Simulation summary

compound  space group  method  remark  energy of mixing from Pb3Si3N8 and Hf3Si3N8 in the P-6 structure [meV/atom]
HfPb2Si3N8  Pm  r²SCANh  doubtful: it includes the strain energy of another functional's geometry  1.651